Computed values

Al6GaSiAs8 [P1], dopants on nearby sites by PBE+D3(BJ) → calculated width of the largest electronic gap close to EF 1.304 eV, calculated gap between the highest occupied and lowest unoccupied levels 0.000 eV